Crystal & Symmetry & Functional & Shear elastic modulus [GPa] & E [GPa] \\
\hline
SnVO4 (tin vanadium oxide) & Cmmm & r²SCAN+U & 117 & 301 \\